First-principles data

PBEsol run on SrTiO3 (perovskite, 8 f.u. cell, 6 Pb in place of Sr), single quasirandom supercell, fully relaxed at zero pressure, P4mm phase, pseudocubic lattice parameters a ≤ b ≤ c (remark: the same calculation in r2SCAN+rVV10 missed its lab check; the cell is polar, so this may be a frozen ferroelectric's response; omits the quantum motion that keeps real SrTiO3 non-polar) finished: soft phonon frequency for polarization along a = 69 cm^-1, soft-mode frequency along the b axis = 69 cm^-1, soft-mode wavenumber along c = 140 cm^-1, soft-mode fraction of the ionic dielectric constant along a = 0.33, ratio of the soft-mode dielectric strength to the ionic permittivity along b = 0.33, ratio of the soft-mode dielectric strength to the ionic permittivity along c = 0.57